Simulation summary

According to SevenNet-l3i5 (machine-learned potential), Zn3Cd5S8 (space group Pm) has a transverse sound velocity v_t of the polycrystalline aggregate of 2.055 km/s and a Debye temperature (elastic) of 239.4 K.

At the DFT-PBEsol level, MgAgLa4HgSn (space group Pmmm) shows a transverse sound velocity v_t of the polycrystalline aggregate of 1.578 km/s and a Debye temperature (elastic) of 172.7 K.

According to DFT-PBEsol, Co5Ge3 (space group P63/mcm) has a transverse sound velocity v_t of the polycrystalline aggregate of 2.365 km/s and a Debye temperature (elastic) of 346.6 K.

According to MEAM (force field), Co5FeMn2Ni12 (space group Pm) has a transverse sound velocity v_t of the polycrystalline aggregate of 3.101 km/s and a Debye temperature (elastic) of 461.8 K.

According to PET-MAD-S 1.6 (machine-learned potential), Mg3SnSTeSe2 (space group Cm) has a transverse sound velocity v_t of the polycrystalline aggregate of 2.512 km/s and a Debye temperature (elastic) of 291.5 K.

At the PET-MAD-S 1.6 (machine-learned potential) level, Ba2Ca7Se3Te6 (space group Cm) shows a transverse sound velocity v_t of the polycrystalline aggregate of 2.364 km/s and a Debye temperature (elastic) of 244.3 K.

At the SevenNet-0 (machine-learned potential) level, Cd2Co6Si3Zn (space group Cmmm) shows a transverse sound velocity v_t of the polycrystalline aggregate of 2.687 km/s and a Debye temperature (elastic) of 387.8 K.

At the PET-OMat-S (machine-learned potential) level, Mg7SeTe7Zn (space group Pmm2) shows a transverse sound velocity v_t of the polycrystalline aggregate of 1.803 km/s and a Debye temperature (elastic) of 188.2 K.

According to SevenNet-0 (machine-learned potential), ZrNb3Ti2Ge4 (space group Amm2) has a transverse sound velocity v_t of the polycrystalline aggregate of 2.420 km/s and a Debye temperature (elastic) of 313.2 K.

At the PET-OMAD-S+D3(BJ) (machine-learned potential) level, Si2Ge3C3 (space group Cm) shows a transverse sound velocity v_t of the polycrystalline aggregate of 4.783 km/s and a Debye temperature (elastic) of 664.2 K.

According to PET-OMAD-S (machine-learned potential), CsK5S6 (space group Amm2) has a transverse sound velocity v_t of the polycrystalline aggregate of 2.056 km/s and a Debye temperature (elastic) of 217.0 K.

At the DFT (r2SCAN) level, As3Co4Mg2P (space group Amm2) (remark: doubtful) shows a transverse sound velocity v_t of the polycrystalline aggregate of 2.586 km/s and a Debye temperature (elastic) of 355.6 K.

At the SevenNet-0 (machine-learned potential) level, Ce4Cu4O4S3Te (space group I4mm) shows a transverse sound velocity v_t of the polycrystalline aggregate of 2.055 km/s and a Debye temperature (elastic) of 267.6 K.

At the DFT (r2SCAN) level, CoHfRuSc (space group P4mm) shows a transverse sound velocity v_t of the polycrystalline aggregate of 2.870 km/s and a Debye temperature (elastic) of 375.9 K.

At the DFT-PBEsol level, AsAu3H3La3P2 (space group R3) shows a transverse sound velocity v_t of the polycrystalline aggregate of 2.370 km/s and a Debye temperature (elastic) of 303.0 K.

According to PET-MAD-S 1.6+D3(BJ) (machine-learned potential), As3Cu2Ga6PTe4 (space group Fmm2) has a transverse sound velocity v_t of the polycrystalline aggregate of 2.431 km/s and a Debye temperature (elastic) of 278.1 K.

According to MACE-MPA-0 (machine-learned potential), La8OPd2S3Se2 (space group C2/m) has a transverse sound velocity v_t of the polycrystalline aggregate of 2.078 km/s and a Debye temperature (elastic) of 234.3 K.

At the MACE-MPA-0 (machine-learned potential) level, Co4KRbSe4 (space group Cmmm) shows a transverse sound velocity v_t of the polycrystalline aggregate of 1.860 km/s and a Debye temperature (elastic) of 223.5 K.

At the PET-OMAD-S (machine-learned potential) level, GaIn9PbSn (space group Pmm2) (remark: doubtful: it relaxed to a cell whose proportions differ from the given one's by over 8%) shows a transverse sound velocity v_t of the polycrystalline aggregate of 0.815 km/s and a Debye temperature (elastic) of 93.79 K.

At the SevenNet-l3i5 (machine-learned potential) level, Cr2CuTe8Ti2 (space group Imm2) shows a transverse sound velocity v_t of the polycrystalline aggregate of 1.429 km/s and a Debye temperature (elastic) of 159.4 K.

At the DFT (r2SCAN) level, AgAuLa3 (space group Cmcm) shows a transverse sound velocity v_t of the polycrystalline aggregate of 1.479 km/s and a Debye temperature (elastic) of 159.8 K.

At the DFT-PBEsol level, CsO4OsRb (space group I-4) shows a transverse sound velocity v_t of the polycrystalline aggregate of 0.882 km/s and a Debye temperature (elastic) of 99.95 K.

According to SevenNet-l3i5 (machine-learned potential), Mg2Pd5Ag2Au3 (space group C2/m) has a transverse sound velocity v_t of the polycrystalline aggregate of 1.760 km/s and a Debye temperature (elastic) of 230.9 K.

At the MACE-MPA-0 (machine-learned potential) level, CoCuPd2Ti8 (space group C2/m) shows a transverse sound velocity v_t of the polycrystalline aggregate of 2.830 km/s and a Debye temperature (elastic) of 379.5 K.

At the DFT-PBEsol level, Fe8Mn (space group I4/mmm) shows a transverse sound velocity v_t of the polycrystalline aggregate of 3.589 km/s and a Debye temperature (elastic) of 539.6 K.

At the PET-OMat-S (machine-learned potential) level, HfIn3Ti12 (space group Imm2) shows a transverse sound velocity v_t of the polycrystalline aggregate of 2.672 km/s and a Debye temperature (elastic) of 337.1 K.

At the PET-OMat-S (machine-learned potential) level, Cu2Ag3Al4 (space group Fmm2) shows a transverse sound velocity v_t of the polycrystalline aggregate of 1.998 km/s and a Debye temperature (elastic) of 269.3 K.

At the MACE-MPA-0 (machine-learned potential) level, Mn4Ru8Sb3As (space group Pm-3m) shows a transverse sound velocity v_t of the polycrystalline aggregate of 2.740 km/s and a Debye temperature (elastic) of 373.3 K.

According to PET-OMat-S (machine-learned potential), CoFe2Ir3Ti6 (space group I4mm) has a transverse sound velocity v_t of the polycrystalline aggregate of 2.140 km/s and a Debye temperature (elastic) of 297.2 K.

According to PET-MAD-S 1.6 (machine-learned potential), C2Ge16PbSi (space group Pm) has a transverse sound velocity v_t of the polycrystalline aggregate of 2.657 km/s and a Debye temperature (elastic) of 317.2 K.

At the MACE-MPA-0 (machine-learned potential) level, LiZnCdGaSe4 (space group I-4) shows a transverse sound velocity v_t of the polycrystalline aggregate of 1.991 km/s and a Debye temperature (elastic) of 225.1 K.

At the DFT (r2SCAN) level, Au2CuLa (space group Cmcm) shows a transverse sound velocity v_t of the polycrystalline aggregate of 1.487 km/s and a Debye temperature (elastic) of 179.1 K.